Calculated properties

Formula, Space group, Case, Method, Remark, Molybdenum displacement from the lattice site in the +1 charge state [Å]
Pb₂ZrTiO₆, R3m, "molybdenum incorporated on the lead sublattice (Mo_Pb), Wyckoff 3a site, 9-fold coordinated by O, mean neighbour distance 2.77 Å", r²SCAN, this charge state isn't settled, 1.03